Calculated properties

With r²SCAN, we obtain for a (210) slab of cubic perovskite BaNbO3 an E_surf of 1.46 J/m². With r²SCAN, we obtain for Hg1 K3 O12 Ru4 (space group #146) a max. atomic moment of 1.35 μB, a saturation magnetization of 0.01 T and a modulus of the electron spin polarization P(E_F) of 22 %. With r²SCAN, we obtain for PbSnO2F4 (space group P-1) a net spin moment of 0.00 μB per atom. Calculations on BaW30Al4Ge2B32 (space group Cmmm) with r²SCAN yield a surface energy γ of the lowest-energy face in its most stable termination of 0.61 J/m² and a work function Φ for the most stable facet and termination of 1.45 eV. With r2SCAN+rVV10, we obtain for Bi1 Ca1 Cu1 (space group #194) an average volume per atom of 24.4 Å^3/atom. With r²SCAN, we obtain for a (001) slab of Ge2 K1 Nb2 O1 Zr2 (space group #129) an E_surf of 0.21 J/m². Calculations on Cl4 Cu1 Li3 (space group #31) with r²SCAN yield a self-trapped hole (STH) binding energy of 0.45 eV and a self-trapped hole (STH) level above E_v of 1.02 eV. Calculations on Al4 Co25 (space group #217) with r²SCAN yield an average volume per atom of 11.2 Å^3/atom. With DD-r2SCANH with spin-orbit coupling, we obtain for Al1 Ga1 Sb2 (space group #115) a calculated bandgap energy of 1.22 eV. Calculations on a (100) slab of Hf6 Mn1 Os5 (space group #71) (non-spin-polarized) with r²SCAN yield an electron work function of 4.55 eV. With r²SCAN, we obtain for CaSi2Se5 (space group Pbam) a net spin moment of 0.00 μB per atom. Calculations on orthorhombic ZnSiN2 (space group #33) with HSE06 yield a calculated min. direct gap of 5.16 eV and a mass density of 4.90 g/cm3. Calculations on Cs1 La1 Te2 (space group #166) with r²SCAN yield an average volume per atom of 43.9 Å^3/atom. Calculations on a (10-17) slab of Fe3 Pd1 Zr2 (space group #166) with r²SCAN yield an E_surf of 2.20 J/m². Calculations on Hf5 Mg2 O12 (space group #2) with r²SCAN yield an optical dielectric constant of 4.12, a frequency of the softest optical mode at the Brillouin-zone center of 93 cm^-1 and a highest phonon frequency at Γ with the non-analytical term correction of 769 cm^-1. With r2SCAN+rVV10, we obtain for a (42-3) slab of Be3 Cd2 Se5 (space group #5) an E_surf of 0.56 J/m². With r²SCAN, we obtain for a (31-3) slab of Ba1 Ir2 P2 (space group #15) an E_surf of 0.90 J/m². With r²SCAN, we obtain for Ba2 Ga1 Lu1 Se5 (space group #36) a shear modulus G of 21 GPa and a Young's modulus of 52 GPa. With r²SCAN, we obtain for a (101) slab of Si2 Ta3 Ti1 (space group #22) an E_surf of 2.59 J/m². With r²SCAN, we obtain for a (101) slab of Nb9 O25 P1 (space group #82) (remark: may be polar) an E_surf of 1.04 J/m². Calculations on Mg1 Ni1 O4 Si1 (space group #91) with r2SCAN+U yield an average volume per atom of 9.3 Å^3/atom. Calculations on Ba6 Ni2 O18 Sr1 W3 (space group #164) with r²SCAN yield an average volume per atom of 14.1 Å^3/atom. With r²SCAN, we obtain for a (10-11) slab of Bi3 Li1 O7 Si1 (space group #173) an E_surf of 0.62 J/m². With r2SCANh, we obtain for Zn3Be8GeTe12 (space group P1) an enthalpy of formation of -0.43 eV per atom.